Q: What does r2SCAN+rVV10 give for one bromine atom on free-standing monolayer hexagonal BN with a four-atom pore made by removing one B and its three neighbours (where it comes down on the surface)?
A: The vertical distance from the central plane of the sheet is 1.99 Å, the Bader effective charge of Br is -0.57 e, the magnetic moment of Br inside the projector-augmented-wave sphere is 0.12 Bohr magnetons, the nearest-neighbor distance from guest Br to sheet B is 2.07 Å, the max. atomic displacement (sheet) is 0.49 Å and the M_tot (spin) is 1 Bohr magnetons.

Task: estimate the HSE06 ΔSCF result for an In atom (bonded to 5 O at 2.11 to 2.47 Å and 1 N at 2.17 Å; bonded to the added N; 0.6 Å into the amorphous Al2O3 from the interface) at an O vacancy with added N (charge +4; spin moment 1 μB; 1.5 Å into the amorphous Al2O3 from the interface) in a stack of a-Al2O3/a-InGaZnO4 stack (remark: atoms' shifts narrowly missed their lab check; one small model of the interface; the mean of any spin-split line; includes a wider rearrangement of the stack; an unsure alignment; atoms move off their sites; the band offset between the layers probably has the wrong sign).
Answer: In 3d binding energy shift relative to the average inside the defect-free amorphous InGaZnO4 0.80 eV

Q: What does r2SCAN+rVV10 give for hexagonal 4H-SiC(11-20), initially bare, with F adsorbed at 1.9 per nm² (1.07 nm² supercell) (remark: from a provisional projection)?
A: The initial-state average ICOHP of the back bonds to C left unbroken, for surface Si that gains 1 added F neighbours is -8.46 eV and the back-bond strength as mean ICOHP after modification, intact Si–C bonds of surface Si bonded to 1 added F is -7.64 eV.

Q: What does ωB97M-V/C-PCM//B3LYP-D4 give for the wet-etch step in which H3PO4 in water breaks the Si-O bond of the SiO2 cluster model Si(OSiH3)(OH)2-OSiH3 (1 further explicit water, etchant at 1 mol/L, a second alternative to the lowest path found, associative path) (remark: this method missed its lab check; a structure keeps a stray imaginary mode)?
A: The largest free energy barrier at 25 °C measured from the reactants or any preceding minimum is 88.2 kJ mol⁻¹.

Q: What does ωB97X-D3(BJ) give for the pre-reaction complex of the gas-phase oxidative addition CoCl2 + CH3CH2I → Co(C2H5)Cl2I (spin-3/2 state)?
A: The entropy relative to the separated reactants at 298 K and 1 bar is -131.9 J/(mol K), the Hirshfeld fragment charge (first reactant) is -0.28 e and the net spin population on the first reactant fragment is 2.91.

Q: What does HSE06 ΔSCF give for an O atom (bonded to 1 Si at 1.59 Å and 1 Sb at 1.94 Å with an angle of 142°; bonded to the added Sb; 4.8 Å into the amorphous SiO2 from the interface at the Si face (0001) of 4H-SiC) at a Si dangling bond (backed by three O) with Sb in place of the Si (charge 0; 4.8 Å into the amorphous SiO2 from the interface at the Si face (0001) of 4H-SiC) in a stack of SiO2 on 4H-SiC(0001) and (000-1) (remark: atoms' shifts narrowly missed their lab check; one small model of the interface)?
A: The XPS binding-energy shift of O 1s from the same atom's defect-free value is -0.95 eV.

Task: estimate the r2SCAN+rVV10 result for InMe3 adsorbed on fluorinated anatase TiO2(001), with 4.7 terminal F per nm² (undissociated, 0.78 molecules/nm²) (remark: the real surface's reconstruction is left out; a bond of the surface opens).
Answer: energy cost of deforming the surface to its adsorbed geometry 1.57 eV, E_def(adsorbate) 1.75 eV, interaction energy of the strained adsorbate and surface in the distortion/interaction analysis -4.51 eV and ΔEc,nl on adsorption (nonlocal dispersion term) -0.39 eV

Task: estimate the r2SCAN-D4/SMD//B3LYP-D4 result for HF2⁻/NH4⁺ attack on the Si–O bond of Si(NH2)3–OSiH3 (SiON cluster model) in water (explicit solvation by 3 extra waters, 1 molar etchant in preassociated form, associative channel) (remark: this method missed its lab check).
Answer: ΔG of the reactant complex vs. separated reactants (25 °C) 10.4 kJ mol⁻¹, Gibbs free energy of the first transition state (Si-F bond formation) relative to the separated reactants at 25 °C 14.8 kJ mol⁻¹, relative Gibbs energy of intermediate 1 (adduct, 25 °C, separated reactants = 0) -42.5 kJ mol⁻¹, relative Gibbs energy of TS2 (hydrogen transfer, 25 °C, separated reactants as zero) -35.0 kJ mol⁻¹, Gibbs free energy of the second intermediate (adduct) relative to the separated reactants at 25 °C -32.3 kJ mol⁻¹ and G(TS3) − ΣG(isolated reactants) for Si–O bond making with H transfer at 25 °C 2.8 kJ mol⁻¹

Q: What does HSE06 + transition-state theory with r2SCAN prefactors give for H_i in a-Sn-Zn-O (Sn:Zn = 1:2) (independent structural model 1 with 154 atoms) (remark: a learned potential made the glass; the activation energy is too high, to judge by measurements on In-Ga-Zn oxides)?
A: The Arrhenius Ea of defect diffusivity D, charge +1, 100–400 °C is 1.12 eV and the log10 of the diffusion prefactor in cm²/s (charge +1, 100 to 400 °C) is -3.2.

Q: What does r2SCAN+rVV10//rev-vdW-DF2 give for adsorbed HCHO on the ruthenium (0001) surface already bearing 1.9 methylcyclopentadienyl groups per square nanometer (supercell area of 1.59 nm²) (remark: the same calculation in rev-vdW-DF2 missed its lab check on clean surfaces)?
A: The E_ads (negative if bound) is -1.71 eV.

Q: What does PBEsol ΔSCF on r2SCAN geometries give for Al on Zn's site next to Al on Zn's site in zinc-blende ZnS (F-43m) (charge 0, atom: Al with 4 S at 2.32 to 2.80 Å and 1 Al at 2.56 Å, part of the defect) (remark: such values missed their lab check, which had only other elements)?
A: The Al 2p BE shift referenced to the aluminum-on-zinc defect with charge +1 is -1.39 eV.

Q: What does harmonic transition-state theory on rev-vdW-DF2 give for the reaction Ni(CH2CHCH2)2* → Ni(CH2CHCH2)* + CH2CHCH2* on Ni-terminated δ-Ni2Si(100) (axes b < a < c) precovered with 4.8 I per nm² (supercell area of 1.05 nm²) (remark: this method missed its lab check on clean surfaces' barriers; the layer rearranges into a higher form than its reference, and a lower one may exist; may be too fast, as any rise to the separated fragments isn't counted)?
A: The decadic logarithm of the reactive sticking coefficient at 300 °C in the absence of blocking by the layer is -0.4.